C12H17AlK4O18 in P-1 by r2SCAN+rVV10 => n(K 3p) per atom summed over filled states 6.0, centroid of the occupied K 3p PDOS (E$_{VBM}$ = 0) -11.33 eV, n(Al 3p) per atom summed over filled states 0.8, centroid of the occupied Al 3p PDOS (E$_{VBM}$ = 0) -5.86 eV, n(H 1s) per atom summed over filled states 0.5, centroid of the occupied H 1s PDOS (E$_{VBM}$ = 0) -5.71 eV
rhombohedral Zn$_{3}$Al$_{2}$Se$_{6}$ in R3, No. 146 by DFT-r2SCAN => modulus of elasticity in shear 26.0 GPa, tensile modulus 65.6 GPa, Poisson's ratio 0.26, volumetric mass density 4.56 g cm⁻³, bulk modulus under hydrostatic loading 46.0 GPa, universal anisotropy index (5G_V/G$_{R}$ + K$_{V}$/K$_{R}$ − 6) 0.20
tetragonal NbAu$_{2}$ in I4/mmm, No. 139 by DFT-r2SCAN (remark: metallic, and in good metals electrons carry most of the heat) => Pugh ratio (K/G) 3.52, P-wave velocity V$_{P}$ 3.91 km/s, speed of sound (transverse waves) 1.78 km/s, Debye sound velocity v$_{D}$ 2.00 km/s, Debye temperature 230 K, minimum lattice contribution to the thermal conductivity 0.62 W/(m K)
K4Mg2SnGe in Amm2 by DFT-r2SCAN => electron effective mass m* 0.19 m_0
tetragonal FePd$_{2}$Ag in P4/mmm, No. 123 by DFT-r2SCAN => magnetization 0.75 T, spin polarisation at the Fermi level -44 %
hexagonal Sc$_{2}$(SO$_{3}$)$_{3}$ in P6$_{3}$/m, No. 176 by DFT-r2SCAN => energy separation between the two highest valence bands 0.00 eV
La2AlSn in Amm2 by DFT-r2SCAN => volume 31.1 Å³/atom
orthorhombic SrLaPt$_{10}$ in Pmmm, No. 47 by DFT-r2SCAN => N(E$_{F}$) with SOC 0.64 per eV per atom